Calculated properties

formula  symmetry  case  theory  remark  defect formation energy [eV]
Sc6IrAg5  Immm  neutral Ag-on-Sc antisite (next to 7 Ag, 1 Ir and 6 Sc), 24-atom cell, from the pure elements  GGA-PBEsol  -  0.7
GaAl2N3  I-4m2  V_N (q = 0) center (next to 2 Al and 2 Ga), 54 atoms per supercell, pure elements as reference  r²SCAN  -  5.3
VB  Pnma  Vac_B (q = 0) center, 32-site supercell, μ_V at the V-rich limit  GGA-PBEsol  -  1.6
BaGa3Si  I4mm  Ga_Si (q = 0) center, 45 atoms per supercell, pure elements as reference  PET-OMAD-S (machine-learned potential)  -  -0.3
Ba2RuAlO6  R-3m  neutral Al vacancy (site 2 of 2), 40-atom cell, from the pure elements  GGA-PBEsol  not the ground state  6.9
NbVI6  P-31m  neutral vanadium-on-iodine antisite, 24 atoms per supercell, pure elements as reference  N12  doubtful: it includes the strain energy of another functional's geometry  3.8
Y4AuGaO  P2_1/m  Ga_Y (q = 0) center (next to 1 O), 28 atoms per supercell, pure elements as reference  r²SCAN  -  1.3
YScSe2  P4/mmm  Sc_Se (q = 0) center (next to 4 Sc and 2 Y), 32 atoms per supercell, pure elements as reference  GGA-PBEsol  doubtful  4.9